1. Ga₂N₅Sc₃ (#12), biaxial ε_∥ = +1%, (010) plane: r2SCAN meta-GGA d_max from Sc to its first coordination shell 2.289 Å, ε_zz (z normal to the (010) plane) -0.767 %
2. S₃Sc₂ (#70), biaxial ε_∥ = -1.2%, (001) plane: HSE06 hybrid DFT d_max from Sc to its first coordination shell 2.606 Å, ε_zz (z normal to the (001) plane) 0.621 %
3. In₃ScZr₂ (#65): r2SCAN meta-GGA d_max from Sc to its first coordination shell 3.166 Å
4. LaSc₂Si₄ (#71), biaxial ε_∥ = -0.5%, (001) plane: r2SCAN meta-GGA d_max from Sc to its first coordination shell 2.876 Å, ε_zz (z normal to the (001) plane) 0.225 %
5. BiS₃ScSe₂Sn₂ (#8), biaxial ε_∥ = +2.4%, (001) plane: HSE06 hybrid DFT d_max from Sc to its first coordination shell 2.942 Å
6. Sc₄Se₃Sn (#65), biaxial ε_∥ = -2.25%, (010) plane: r2SCAN meta-GGA d_max from Sc to its first coordination shell 2.830 Å, ε_zz (z normal to the (010) plane) 0.673 %
7. Al₃Ga₂N₄P₂Sc (#8), biaxial ε_∥ = +1%, (001) plane: HSE06 hybrid DFT d_max from Sc to its first coordination shell 2.133 Å, ε_zz (z normal to the (001) plane) -0.674 %
8. AuBaScTe₃ (#63), biaxial ε_∥ = -2.4%, (001) plane: HSE06 hybrid DFT d_max from Sc to its first coordination shell 3.046 Å, ε_zz (z normal to the (001) plane) 1.326 %